1. zinc-blende GaAs (space group F-43m), Ga on As's site next to interstitial H, charge 0, spin 1/2, about Cs symmetry, nucleus: As with 4 Ga at 2.44 to 2.47 Å, 3.95 Å from the atom with the most spin, mean of 2 alike: HSE06 hybrid DFT (remark: the isotropic part lacks core polarization; in a test radical the isotropic part was over 25% off the all-electron value) isotropic part of the ⁷⁵As hyperfine interaction 31.9 MHz, ⁷⁵As dipolar hyperfine coupling A_dip (A∥ = A_iso + 2A_dip) 13.6 MHz